- (101)-oriented α-cristobalite SiO2 with surface Si–H species at an areal density of 4.9 nm⁻², reaction Ru(tmm)(CO)3 → Ru(tmm)(CO)2* + CO (Ru(tmm)(CO)3 = tricarbonyl(trimethylenemethane)ruthenium), 1.63 nm² supercell, gas pressure 10 Pa: transition-state theory on r²SCAN+rVV10 (remark: this method missed its lab check on sticking probabilities; a higher saddle may lie on the way) log10 of the net rate per site in s⁻¹, ignoring competing reactions (150 °C) -17.4, log10 of the net rate per site in s⁻¹, ignoring competing reactions (250 °C) -14.0, log10 of the net rate per site in s⁻¹, ignoring competing reactions (350 °C) -11.6, log10 of the net rate per site in s⁻¹, ignoring competing reactions (450 °C) -9.8